DFT results

| Crystal | Space group | Case | Method | Result | observed |
|---|---|---|---|---|---|
| monoclinic Ba₅PtAuAl₁₈ | #8 | - | DFT (r2SCAN) | density 4.49 g/cc; decomposition energy ΔE_d (compound minus competing phases) 18 meV per atom; cohesive energy 3.76 eV/atom; density of states at the Fermi level 0.34 per eV per atom | - |
| orthorhombic RbLa₂InO₅ | #62 | - | DFT (r2SCAN) | density 6.09 g/cc; decomposition energy ΔE_d (compound minus competing phases) 22 meV per atom; cohesive energy 5.60 eV/atom | - |
| tetragonal ScW₂Mo | #129 | - | DFT (r2SCAN) | density 11.98 g/cc; decomposition energy ΔE_d (compound minus competing phases) 28 meV per atom; cohesive energy 6.37 eV/atom; density of states at the Fermi level 0.57 per eV per atom | - |
| cubic Cu₂₄Al₇Sb | #221 | - | DFT (r2SCAN) | density 7.72 g/cc; decomposition energy ΔE_d (compound minus competing phases) 35 meV per atom; cohesive energy 3.93 eV/atom; density of states at the Fermi level 0.25 per eV per atom | - |
| triclinic Na₂₀Ag₄Ge₇TeSe₂₈ | #1 | - | HSEsol | density 4.07 g/cc | - |
| triclinic In₈Ga₇MoF₃₂ | #2 | - | DFT (r2SCAN) | density 4.89 g/cc; decomposition energy ΔE_d (compound minus competing phases) 31 meV per atom; cohesive energy 4.05 eV/atom | - |
| Magnéli phase Ti₈O₁₅ | - | - | DFT (r2SCAN) | density 4.28 g/cc; decomposition energy ΔE_d (compound minus competing phases) 3 meV per atom; cohesive energy 6.78 eV/atom; density of states at the Fermi level 0.23 per eV per atom | - |
| triclinic Sc₂Si₂O₇ | #2 | - | DFT (r2SCAN) | density 3.56 g/cc; decomposition energy ΔE_d (compound minus competing phases) 77 meV per atom; cohesive energy 6.75 eV/atom | Sc2Si2O7 (C2/m): density 3.39 g/cm³ |
| tetragonal BiSc₄Se₃ | #129 | - | rev-vdW-DF2 | density 5.95 g/cc; decomposition energy ΔE_d (compound minus competing phases) 68 meV per atom; density of states at the Fermi level 0.56 per eV per atom | - |
| CuMn3O7 | P-1 | - | r2SCAN+U | density 4.98 g/cc; decomposition energy ΔE_d (compound minus competing phases) 39 meV per atom | - |
| monoclinic CoRu₃As₈ | #10 | - | DFT (r2SCAN) | density 8.07 g/cc; decomposition energy ΔE_d (compound minus competing phases) 14 meV per atom; cohesive energy 4.27 eV/atom; density of states at the Fermi level 0.09 per eV per atom | - |
| Ca2Hg3CdO6 | P63/mcm | - | DFT (r2SCAN) | density 7.27 g/cc; decomposition energy ΔE_d (compound minus competing phases) 3 meV per atom; cohesive energy 3.53 eV/atom | - |
| monoclinic ordered GeTe₀.₅Se₀.₅ | #11 | - | optB86b-vdW | density 5.83 g/cc; decomposition energy ΔE_d (compound minus competing phases) 30 meV per atom | - |
| orthorhombic RbBO₂ | #62 | - | r2SCAN+rVV10 | density 3.41 g/cc; cohesive energy 5.64 eV/atom | - |
| rhombohedral SrThBi₂ | #166 | - | r2SCAN+rVV10 | density 8.38 g/cc; decomposition energy ΔE_d (compound minus competing phases) -53 meV per atom; cohesive energy 4.36 eV/atom | - |
| monoclinic Cs₈(SH)₄(SeH)₃F | #6 | nonmagnetic calculation | r2SCAN+rVV10 | density 3.89 g/cc; cohesive energy 2.99 eV/atom | - |
| monoclinic NaLiCa₂Mn₂V₄(PO₄)₆ | #12 | - | r2SCAN+U | density 3.50 g/cc; decomposition energy ΔE_d (compound minus competing phases) 59 meV per atom | - |
| tetragonal Ta₂V₄O₁₅ | #85 | - | DFT (r2SCAN) | density 5.03 g/cc; decomposition energy ΔE_d (compound minus competing phases) 40 meV per atom; cohesive energy 6.35 eV/atom | - |
| trigonal Sr₇CuIr₁₆O₄₈ | #157 | - | DFT (r2SCAN) | density 7.46 g/cc; decomposition energy ΔE_d (compound minus competing phases) 41 meV per atom; cohesive energy 5.01 eV/atom | - |
| monoclinic Cu₁₅Al₁₅TeS₂₉ | #6 | nonmagnetic calculation | DFT (r2SCAN) | density 3.60 g/cc; cohesive energy 4.27 eV/atom | - |
| tetragonal Rb₄LiSc₂CuP₄ | #111 | - | r2SCAN+rVV10 | density 3.43 g/cc; decomposition energy ΔE_d (compound minus competing phases) 24 meV per atom; cohesive energy 3.50 eV/atom | - |
| orthorhombic TiV₄₇Ga₁₅BC₁₆ | #25 | nonmagnetic calculation | DFT (r2SCAN) | density 6.44 g/cc; cohesive energy 5.43 eV/atom; density of states at the Fermi level 0.548 per eV per atom | - |
| rhombohedral KBa₇Bi₃Te₃ | #146 | - | r2SCAN+rVV10 | density 5.75 g/cc; decomposition energy ΔE_d (compound minus competing phases) 19 meV per atom; cohesive energy 3.79 eV/atom | - |
| tetragonal Na₂NdPd₂ | #127 | - | DFT (r2SCAN) | density 5.51 g/cc; decomposition energy ΔE_d (compound minus competing phases) 339 meV per atom; density of states at the Fermi level 0.42 per eV per atom | - |